formula & case & theory & remark & result \\
\hline
Si(110), with one F on each top Si atom & etch step (*Si)(*SiF)SiF2 + F(g) → (*Si)SiF3 + *SiF• (F• breaking the Si-Si chain bond; once the site has reacted with 1 F2), 1.25 nm² cell & r²SCAN+rVV10 & - & change in the cell's outward dipole (after the step, with any gaseous product gone, from the surface before the step) 0.04 e Å \\
(10-10) face of α-quartz SiO$_2$ carrying 7.6 vicinal silanol groups per nm² & etch step (*O)SiF3 + HF(g) + NH3(g) → *OH + NH3(g) + SiF4(g) (HF breaking the last Si-O back bond, with NH3 as the proton's relay; once the site has reacted with 2 HF), lateral cell size: 1.31 nm² & r²SCAN+rVV10 & - & change in the cell's outward dipole (after the step, with any gaseous product gone, from the surface before the step) 0.31 e Å \\
H-terminated Ge(110) (one H per surface Ge atom) & etch step F2(g) → F (on a further Ge) + F (on a further H), with the surface's Ge-Ge and Ge-H parted, which frees HF, with the surface's Ge-Ge formed (the first reaction of F2 near the Ge-Ge back bond of (*Ge)(*GeH)GeF2; once the site has reacted with 1 HF), lateral cell size: 1.36 nm² & r²SCAN+rVV10 & the saddle may be that of another motion & change in the cell's outward dipole (at the transition state, from the surface before the step) -0.05 e Å \\